InBPSb [R3m], at a pressure of 6 GPa by HSE06@PBE => calculated band gap 0.88 eV
ordered AlSb<sub>0.5</sub>As<sub>0.5</sub> [F-43m] by HSE06@PBE => calculated band gap 1.11 eV
Cd4SSeTe2 [P-42m] by GGA-PBEsol => calculated band gap 0.42 eV
Sc6GaAlC2 [P4/mmm] by GGA-PBEsol => calculated band gap 0.00 eV
Nb<sub>3</sub>Mn<sub>8</sub>Al [P3m1] by GGA-PBEsol => calculated band gap 0.00 eV
cubic perovskite potassium nickel trifluoride [Pm-3m], +1.2% strain applied along the [110] axis by GGA-PBE (remark: doubtful) => calculated band gap 1.29 eV [experiment: unstrained KNiF3 (cubic perovskite, Pm-3m): band gap 6.2 eV (approximate value)]
LaScAl<sub>2</sub>O<sub>6</sub> [P-3m1], in the unit cell of LaYAl<sub>2</sub>O<sub>6</sub> by HSE => calculated band gap 4.68 eV
In<sub>2</sub>B<sub>2</sub>P<sub>3</sub>As [Pmm2], (100) biaxial strain, ε = +1.5% by GGA-PBEsol => calculated band gap 0.00 eV
ordered W<sub>0.75</sub>Mo<sub>0.25</sub>S<sub>0.5</sub>Se<sub>1.5</sub> [P3m1], -1% strain applied along the [1-100] axis by GFN1-xTB (tight binding) => calculated band gap 0.98 eV
SnMgSeTe [P3m1], in the unit cell of PbMgSeTe by PBE0@PBE => calculated band gap 1.41 eV
PbSnO<sub>2</sub>, freestanding sheet, biaxially strained in plane by +3.2% by GLLB-SC => calculated band gap 4.39 eV
SrSnO3 [Imma], -1.5% biaxial strain in the (001) plane by HSE06@PBE => calculated band gap 3.26 eV [experiment: unstrained SrSnO3 (Pnma): band gap 3.93 eV]
iron diboride (FeB<sub>2</sub>) [Pnma], (010) biaxial strain, ε = +2% by HSE => calculated band gap 1.11 eV
Sc<sub>6</sub>FeSb<sub>2</sub> [P-62m], (0001) biaxial strain, ε = -3% by GGA-PBE => calculated band gap 0.00 eV
ordered SnSe<sub>1.25</sub>S<sub>0.75</sub> [P3m1] by PBE0@PBE => calculated band gap 2.00 eV
ordered CrS<sub>0.5</sub>Se<sub>0.5</sub> [P3m1], in the unit cell of Mn<sub>2</sub>SSe by HSE => calculated band gap 0.00 eV
indium phosphide (InP), (001) biaxial strain, ε = +3% by PBEsol0 => calculated band gap 1.56 eV [experiment: unstrained InP (cubic, F-43m): band gap 1.34 eV (293 K)]
Ag<sub>5</sub>CuSn<sub>2</sub> [Pm], -0.5% strain applied along the [100] axis by GGA-PBE => calculated band gap 0.00 eV
ordered ZrS<sub>1.5</sub>Se<sub>0.5</sub>, freestanding sheet by HSE => calculated band gap 1.48 eV
ordered Mg<sub>0.5</sub>Cd<sub>0.5</sub>Se<sub>0.25</sub>Te<sub>0.75</sub> [Amm2], +2% uniaxial deformation along [001], cell otherwise fixed by GGA-PBEsol => calculated band gap 0.96 eV
O3-sodium cobalt oxide [R-3m] by GGA-PBE => calculated band gap 0.88 eV
alpha-cristobalite-like CO2 [P41212], -1.2% biaxial strain in the (001) plane by PBEsol+D3 => calculated band gap 6.68 eV
HfTaO<sub>4</sub> [P2<sub>1</sub>/c] by revPBE => calculated band gap 0.00 eV
Na<sub>2</sub>CuClBr<sub>2</sub> [P3m1] by HSE => calculated band gap 3.21 eV